## first intermediate in the aqueous cleavage of the Si-O bond of Si(CH3)2(OH)-OSi(OH)3 (a cluster model of a low-k organosilicate) by water, 3 further explicit waters, in pure water, associative path; at this point: adduct
ωB97M-V/SMD//B3LYP-D4 results
WBI of the Si–O bond to the leaving group: 0.47
intrinsic atomic orbital (IAO) charge on the Si center: 1.66 e
IAO-derived partial atomic charge on the O being displaced: -1.05 e

## rutile TiO2 (space group P42/mnm), Ag on Ti's site, net spin 1 μB at charge 0 and 0 μB at charge -1, in a metastable form at charge 0
DD-r2SCAN results
remark: the spin is unsure; depends on the cell's size; such values missed their lab check
reorganisation energy λ for q = 0, starting at the q = -1 equilibrium geometry: 0.78 eV
Huang–Rhys factor S for relaxation in charge state 0 from the geometry of charge state -1: 12
effective phonon frequency ħΩ for charge state 0 in the 0/-1 configuration coordinate diagram: 54 meV
reorganisation energy λ for q = -1, starting at the q = 0 equilibrium geometry: 0.81 eV
Huang–Rhys factor S for relaxation in charge state -1 from the geometry of charge state 0: 13
effective phonon frequency ħΩ for charge state -1 in the 0/-1 configuration coordinate diagram: 56 meV

## clean Si(001)-2×1, with its top three layers of Ge, reaction Ge2H6(g) → GeH3* + GeH3* (dissociative adsorption; the two halves go to facing atoms of two dimer rows) at whichever two nearby dimer atoms give the lowest path (bare Ge and bare Ge), 2.36 nm² cell
RPBE//r2SCAN+rVV10 results
remark: r2SCAN+rVV10 missed its lab check on barriers
activation barrier relative to the adsorbed state: 0.93 eV
TS energy vs. separated reactants: 1.07 eV
reverse barrier: 1.52 eV
energetic span δE, max(E_j − E_i) with state j after state i: 1.07 eV

## gaseous TeEtF, name: ethylfluorotellurium
CCSD(T)//ωB97X-D3(BJ) results
remark: not checked against measurements
vertical ionisation energy (VIE): 8.42 eV
adiabatic ionization potential: 8.35 eV
E(neutral) − E(anion) with both at the neutral equilibrium geometry: 0.24 eV
adiabatic electron affinity: 0.91 eV
vertical detachment energy of the anion: 1.80 eV